Computed values

At the r2SCAN with HSE06 band edges level, Na on Cd's site in Na14Cd2O9 (space group P-3) (in the growth that favours it most) (remark: further charges may be stable) shows a formation energy with the Fermi level at midgap of 0.62 eV.

According to r2SCAN with HSE06 band edges, substitutional Al on the Ti site in TiO2(B) (most favourable growth environment for this defect, position 4i, (x, y, z) = (0.19, 0, 0.78)) (remark: further charges may be stable) has a formation energy with the Fermi level at midgap of 0.77 eV.

At the r2SCAN with HSE06 band edges level, substitutional Nb on the Ti site in Ca2TiO4 (space group Pnma, No. 62) (growth conditions most conducive to defect formation) shows a formation energy with the Fermi level at midgap of -0.54 eV.

According to r2SCAN with HSE06 band edges, La on Ba's site in Ba2Si3O8 (space group P21/c) (site 4e at 0.08 0.23 0.11, in the growth that favours it most) (remark: further charges may be stable) has a formation energy with the Fermi level at midgap of -0.47 eV.

According to r2SCAN with HSE06 band edges, Mn on Pb's site in Na4PbO4 (space group P-1) (in the growth that favours it most) (remark: further charges may be stable) has a formation energy with the Fermi level at midgap of -1.16 eV.

According to r2SCAN with HSE06 band edges, substitutional Ni on the Mg site in double perovskite La2MgGeO6 (growth conditions most conducive to defect formation) (remark: further charges may be stable) has a formation energy with the Fermi level at midgap of -0.04 eV.

According to r2SCAN with HSE06 band edges, a Hf antisite on the Sr site in tetragonal perovskite SrHfO3 (growth conditions most conducive to defect formation) (remark: The perfect crystal gains by a distortion that a defect or a carrier set off in another calculation, so it is probably unstable at 0 K, and these numbers are for the undistorted form) has a formation energy with the Fermi level at midgap of -1.16 eV.

According to r2SCAN with HSE06 band edges, substitutional N on the O site in rutile HfO2 (growth conditions most conducive to defect formation) (remark: further charges may be stable) has a formation energy with the Fermi level at midgap of 1.53 eV.

According to r2SCAN with HSE06 band edges, substitutional Gd on the Zn site in chalcopyrite ZnSnP2 (growth conditions most conducive to defect formation) has a formation energy with the Fermi level at midgap of 2.21 eV.

At the r2SCAN with HSE06 band edges level, substitutional Ge on the B site in Cd2B2O5 (space group P-1, No. 2) (most favourable growth environment for this defect, position 2i, (x, y, z) = (0.33, 0.33, 0.66)) shows a formation energy with the Fermi level at midgap of 0.77 eV.

At the r2SCAN with HSE06 band edges level, substitutional S on the N site in Ge3N4 (space group P31c, No. 159) (Wyckoff position 6c at (0.0, 0.68, 0.04), chemical potentials set by the host's decomposition phases) shows a formation energy with the Fermi level at midgap of 1.85 eV.

At the r2SCAN with HSE06 band edges level, substitutional In on the Zn site in ZnRhF5 (space group C2/c, No. 15) (growth conditions most conducive to defect formation) (remark: further charges may be stable) shows a formation energy with the Fermi level at midgap of 0.11 eV.

At the r2SCAN with HSE06 band edges level, a Sn antisite on the Sr site in orthorhombic SrSnO3 (space group Pnma, No. 62) (growth conditions most conducive to defect formation) (remark: further charges may be stable) shows a formation energy with the Fermi level at midgap of -0.08 eV.

At the r2SCAN with HSE06 band edges level, substitutional K on the Y site in cubic Y2O3 (8a site, fractional coordinates 0, 0, 0, growth limit where the defect forms most readily) (remark: further charges may be stable) shows a formation energy with the Fermi level at midgap of 0.74 eV.

According to r2SCAN with HSE06 band edges, substitutional Cr on the Nb site in Sr2InNbO6 (space group P21/c, No. 14) (growth conditions most conducive to defect formation) (remark: further charges may be stable) has a formation energy with the Fermi level at midgap of 0.87 eV.

According to r2SCAN with HSE06 band edges, substitutional K on the Ba site in double perovskite Ba2DySbO6 (growth conditions most conducive to defect formation) (remark: further charges may be stable) has a formation energy with the Fermi level at midgap of -0.93 eV.

According to r2SCAN with HSE06 band edges, Cl on O's site in X2-Lu2SiO5 (space group C2/c) (site 8f at 0.02 0.1 0.9, in the growth that favours it most) has a formation energy with the Fermi level at midgap of 0.45 eV.

According to r2SCAN+rVV10 with HSE06 band edges, a vacancy on the N sublattice in Ba3Sr3Sb2N2 (space group P63/mmc, No. 194) (growth conditions most conducive to defect formation) (remark: further charges may be stable) has a formation energy with the Fermi level at midgap of -0.39 eV.

At the r2SCAN with HSE06 band edges level, substitutional Cl on the O site in BaY2O4 (space group Pnma, No. 62) (4c site (0.38, 0.25, 0.52), most favorable growth conditions for this defect) (remark: further charges may be stable) shows a formation energy with the Fermi level at midgap of 0.54 eV.

According to r2SCAN with HSE06 band edges, a Ta antisite on the Al site in AlTaO4 (space group I41md, No. 109) (growth conditions most conducive to defect formation) has a formation energy with the Fermi level at midgap of -2.33 eV.

At the r2SCAN with HSE06 band edges level, a Hf antisite on the Sr site in Ruddlesden-Popper Sr2HfO4 (space group I4/mmm, No. 139) (growth conditions most conducive to defect formation) (remark: further charges may be stable; The perfect crystal gains by a distortion that a defect or a carrier set off in another calculation, so it is probably unstable at 0 K, and these numbers are for the undistorted form; From another starting structure this defect rearranged the whole cell, so a lower form exists, its energies are upper limits, and its levels may be wrong) shows a formation energy with the Fermi level at midgap of -0.84 eV.

According to r2SCAN+rVV10 with HSE06 band edges, substitutional La on the Ba site in Ba4Bi2O (space group I4mm, No. 107) (Wyckoff position 4b at (0, 0.5, 0.16), most favourable chemical potential limit for the defect) (remark: further charges may be stable) has a formation energy with the Fermi level at midgap of -0.03 eV.

At the r2SCAN with HSE06 band edges level, a Mg antisite on the Ge site in clinoenstatite-type MgGeO3 (growth conditions most conducive to defect formation) shows a formation energy with the Fermi level at midgap of 3.18 eV.

At the r2SCAN with HSE06 band edges level, substitutional La on the Ba site in BaPdTeO6 (space group P312, No. 149) (at the chemical potentials of the host's decomposition phases) (remark: further charges may be stable) shows a formation energy with the Fermi level at midgap of 0.19 eV.